Simulation summary

- gas-phase dissociative ionization e⁻ + PPhCl2 → PCl2 + Ph⁺ + 2 e⁻: CCSD(T)//ωB97X-D3(BJ) (remark: not checked against measurements) thermochemical threshold energy at 0 K 11.70 eV
- the reaction cyclo[CH2CH2CH2CH2CH2CH2]* → cyclo[CH2CH2CH2CH2CH2CH]* + H* on Mo/Si-terminated tetragonal MoSi2(110): RPBE//rev-vdW-DF2 (remark: not checked against measurements) reaction energy (each species adsorbed separately) 0.79 eV
- zinc-blende GaP (space group F-43m, cubic), point defect As_Ga, charge -1, spin 1/2, about C3v symmetry, nucleus: P with 3 Ga at 2.32 Å, 3.17 Å from the atom with the most spin: DD-PBE0 on HSE06 geometries (remark: a mean over unlike nuclei or directions) net spin on the atom (in its Voronoi cell) 0.035 electrons
- wurtzite BeO, In_Be–V_Be pair, in the lowest form on its migration path: DFT (PBEsol) (remark: a rival form or path lies close; not checked against measurements) lowest principal value of the elastic dipole (positive if it expands the crystal) (charge -1, Fermi level at the valence band top) 11.2 eV, middle principal value of the elastic dipole (positive if it expands the crystal) (charge -1, Fermi level at the valence band top) 20.3 eV, highest principal value of the elastic dipole (positive if it expands the crystal) (charge -1, Fermi level at the valence band top) 31.1 eV